Simulation summary

Br₄CrLi, 2D sheet; DFT (LDA); maximum local spin moment: 2.910 μ_B
Al₂MnO₈W(010) slab (Cmmm), d_slab = 9.7 Å; HISS; maximum local spin moment: 2.817 μ_B
BaGd₂O₅Pd(101) slab (P4/mbm), d_slab = 4.4 Å; DFT-PBEsol; maximum local spin moment: 6.835 μ_B
BaFO₄Ru (C2/m); DFT-r2SCAN; maximum local spin moment: 0.548 μ_B